DFT results

amorphous 3:2:1 indium-gallium-zinc oxide, Ga atom (with a share of the trapped electrons; neighbours O at 1.90, 1.94, 1.96 and 2.14 Å; nearest metal In at 2.60 Å; 2.17 Å from the defect) at an O vacancy with one H 2.3 Å away (charge -1; as H on metal; the missing O was bonded to 2 In and 2 Ga; the metals nearest to the vacant site are In at 1.8 Å, Ga at 2.2 Å, In at 2.4 Å, Ga at 2.4 Å and In at 2.8 Å) by HSE06 on r²SCAN geometries (remark: such values missed their lab check; a learned potential made the glass; metals trap two of the electrons, and in HSE06 such forms are almost never as stable as charge +1; the sign means little, as η is near 1) => C_Q(⁷¹Ga) -16.4 MHz, EFG asymmetry parameter η 0.94
amorphous Ga-Zn-O with Ga:Zn = 2:1, Ga atom (bonded to 4 O; 3.85 Å from the defect) at an O vacancy holding one H (charge -1; as H on metal; the missing O was bonded to 2 Ga and 1 Zn; nearest metals Ga at 1.6 Å, Zn at 1.8 Å, Ga at 3.1 Å, Zn at 3.4 Å and Ga at 3.5 Å) by HSE06 on r²SCAN geometries (remark: such values missed their lab check; a learned potential made the glass; metals trap two of the electrons) => C_Q(⁷¹Ga) -18.0 MHz
Ga2O3 in the amorphous state, Ga atom (bonded to 4 O at 1.79 to 1.93 Å) (the lower in coupling of 2 such), defect-free, quenched sample 6 by r²SCAN with semicore states (remark: such values missed their lab check; a learned potential made the glass) => C_Q(⁷¹Ga) -33.1 MHz
amorphous In-Ga oxide (In:Ga = 1:2), Ga atom (bonded to 4 O; 3.57 Å from the defect) at interstitial H (charge -1; as H on metal; nearest metals Ga at 1.8 Å, In at 2.0 Å, In at 2.7 Å, Ga at 3.2 Å and In at 3.4 Å) by LAK on r²SCAN geometries (remark: such values missed their lab check; a learned potential made the glass; usually not the lowest form at this charge) => C_Q(⁷¹Ga) 16.2 MHz
amorphous Ga-Zn-O with Ga:Zn = 5:1, Ga atom (bonded to 5 O; 3.09 Å from the defect) at an O vacancy (charge 0; the missing O was bonded to 3 Ga; nearest metals Ga at 1.2 Å, Ga at 1.7 Å, Ga at 2.6 Å, Ga at 3.1 Å and Ga at 3.1 Å) by HSE06 on r²SCAN geometries (remark: such values missed their lab check; a learned potential made the glass; includes a lasting rearrangement of the glass) => C_Q(⁷¹Ga) 22.7 MHz
amorphous In-Ga oxide (In:Ga = 1:5), Ga atom (bonded to 5 O at 1.88 to 2.08 Å), defect-free, quenched sample 7 by r²SCAN with semicore states (remark: such values missed their lab check; a learned potential made the glass) => C_Q(⁷¹Ga) -9.8 MHz
amorphous Ga-Zn-O with Ga:Zn = 1:1, Ga atom (bonded to 4 O; 3.58 Å from the defect) at an O vacancy holding one H (charge +1; as H on metal; the missing O was bonded to 2 Ga and 1 Zn; nearest metals Zn at 1.9 Å, Ga at 2.0 Å, Ga at 3.1 Å, Zn at 3.3 Å and Zn at 3.5 Å) by r2SCAN meta-GGA (remark: such values missed their lab check; a learned potential made the glass) => C_Q(⁷¹Ga) 18.8 MHz, EFG asymmetry parameter η 0.66
amorphous In-Ga-Zn oxide (In:Ga:Zn = 2:1:2), Ga atom (bonded to 4 O at 1.80 to 1.89 Å) (the highest in coupling of 3 such), defect-free, quenched sample 6 by LAK on r²SCAN geometries (remark: such values missed their lab check; a learned potential made the glass) => C_Q(⁷¹Ga) 18.0 MHz
amorphous In-Ga-O with In:Ga = 3:1, Ga atom (neighbours O at 1.87, 1.93, 1.96 and 1.96 Å; H at 1.73 Å; nearest metal Ga at 3.03 Å; 1.72 Å from the defect) at interstitial H (charge -1; as H on metal; nearest metals Ga at 1.7 Å, In at 2.3 Å, Ga at 2.9 Å, Ga at 3.2 Å and In at 3.3 Å) by LAK on r²SCAN geometries (remark: such values missed their lab check; a learned potential made the glass; usually not the lowest form at this charge) => C_Q(⁷¹Ga) 25.3 MHz, EFG asymmetry parameter η 0.24
amorphous In-Ga-O with In:Ga = 1:1, Ga atom (bonded to 4 O; to 5 O without the defect; 3.95 Å from the defect) at interstitial H (charge -1; as a hydroxyl; nearest metals Ga at 2.3 Å, Ga at 2.6 Å, In at 2.6 Å, Ga at 2.7 Å and In at 2.7 Å) by HSE06 on r²SCAN geometries (remark: such values missed their lab check; a learned potential made the glass; metals trap two of the electrons, and in HSE06 such forms are almost never as stable as charge +1; includes a lasting rearrangement of the glass) => C_Q(⁷¹Ga) -21.2 MHz
amorphous Ga-Zn-O with Ga:Zn = 1:2, Ga atom (bonded to 4 O; 2.89 Å from the defect) at interstitial H (charge -1; as a hydroxyl; nearest metals Zn at 2.2 Å, Zn at 2.4 Å, Zn at 2.4 Å, Zn at 2.4 Å and Zn at 2.7 Å) by LAK on r²SCAN geometries (remark: such values missed their lab check; a learned potential made the glass; metals trap two of the electrons, and in HSE06 such forms are almost never as stable as charge +1; includes a lasting rearrangement of the glass) => C_Q(⁷¹Ga) 15.6 MHz
amorphous 1:4:1 indium-gallium-zinc oxide, Ga atom (bonded to 4 O at 1.82 to 1.86 Å) (the 2nd highest in coupling of 3 such), defect-free, quenched sample 5 by LAK on r²SCAN geometries (remark: such values missed their lab check; a learned potential made the glass) => C_Q(⁷¹Ga) 13.0 MHz
amorphous 1:3:6 indium-gallium-zinc oxide, Ga atom (with a share of the trapped electrons; neighbours O at 1.88, 1.90 and 1.94 Å; nearest metal Zn at 2.53 Å; 1.61 Å from the defect) at an O vacancy (charge 0; the missing O was bonded to 1 Ga and 3 Zn; nearest metals Ga at 1.6 Å, Zn at 1.6 Å, Zn at 2.1 Å, Zn at 2.4 Å and Ga at 3.4 Å) by HSE06 on r²SCAN geometries (remark: such values missed their lab check; a learned potential made the glass) => C_Q(⁷¹Ga) -12.0 MHz, EFG asymmetry parameter η 0.37
amorphous 2:3:1 indium-gallium-zinc oxide, Ga atom (bonded to 5 O at 1.86 to 1.95 Å), defect-free, quenched sample 8 by LAK on r²SCAN geometries (remark: such values missed their lab check; a learned potential made the glass) => C_Q(⁷¹Ga) 17.0 MHz
amorphous 2:1:3 indium-gallium-zinc oxide, Ga atom (bonded to 5 O; 3.33 Å from the defect) at an O vacancy (charge 0; the missing O was bonded to 3 In and 1 Zn; nearest metals Zn at 1.9 Å, In at 1.9 Å, In at 2.1 Å, In at 2.3 Å and Ga at 3.3 Å) by HSE06 on r²SCAN geometries (remark: such values missed their lab check; a learned potential made the glass) => C_Q(⁷¹Ga) 11.9 MHz
amorphous In-Ga-O with In:Ga = 2:1, Ga atom (bonded to 4 O at 1.84 to 1.87 Å), defect-free, quenched sample 3 by LAK on r²SCAN geometries (remark: such values missed their lab check; a learned potential made the glass) => C_Q(⁷¹Ga) 17.8 MHz
amorphous In-Ga-Zn oxide (In:Ga:Zn = 1:2:1), Ga atom (bonded to 4 O; 2.92 Å from the defect) at interstitial H (charge +1; as a hydroxyl; nearest metals Zn at 2.3 Å, In at 2.4 Å, Ga at 2.6 Å, In at 2.6 Å and Ga at 2.8 Å) by LAK on r²SCAN geometries (remark: such values missed their lab check; a learned potential made the glass) => C_Q(⁷¹Ga) 14.3 MHz
amorphous Ga-Zn-O with Ga:Zn = 1:5, Ga atom (bonded to 4 O; 2.53 Å from the defect) at interstitial H (charge -1; as a hydroxyl; nearest metals Ga at 2.2 Å, Ga at 2.5 Å, Zn at 2.6 Å, Zn at 2.6 Å and Zn at 2.9 Å) by r2SCAN meta-GGA (remark: such values missed their lab check; a learned potential made the glass; it may ionize in a larger cell; metals trap two of the electrons, and in HSE06 such forms are almost never as stable as charge +1) => C_Q(⁷¹Ga) -18.4 MHz, EFG asymmetry parameter η 0.35
amorphous 1:1:2 indium-gallium-zinc oxide, Ga atom (bonded to 4 O and 1 H; to 4 O without the defect; 1.72 Å from the defect) at an O vacancy holding one H (charge -1; as H on metal; the missing O was bonded to 1 In, 1 Ga and 2 Zn; nearest metals In at 1.7 Å, Zn at 2.1 Å, Zn at 2.2 Å, Ga at 2.6 Å and Ga at 3.5 Å) by HSE06 on r²SCAN geometries (remark: such values missed their lab check; a learned potential made the glass; metals trap two of the electrons, and in HSE06 such forms are almost never as stable as charge +1) => C_Q(⁷¹Ga) -17.1 MHz